First-principles data

When a neutral Se interstitial in In3SbSe2 [I4/mmm] (30-atom cell, from the pure elements) is calculated with MACE-MPA-0 (machine-learned potential), the E_f is 0.87 eV. When Pd3Au8 [C2/m, monoclinic] is calculated with DFT (r2SCAN), the lattice parameter a is 9.024 Å, the lattice parameter b is 4.086 Å, the length of lattice vector c is 10.37 Å, the D_calc is 17.09 g cm⁻³, the mean nearest-neighbour (NN) spacing is 2.855 Å and the lattice parameter β (conventional cell) is 105.5 deg. We ran HSE06+D3(BJ) on NbSeS [Cm, monoclinic] and found that its DOS within ~0.4 eV of EF is 0.624 states/eV per atom. When a neutral germanium vacancy (site 2 of 2) in YGe2TaO8 [I-4m2, tetragonal] (calculated in a cell of 36 atoms) is calculated with GW (G0W0 from r²SCAN), the theoretical width of the largest electronic gap close to EF is 4.156 eV and the theoretical highest occupied to lowest unoccupied eigenvalue gap is 4.156 eV.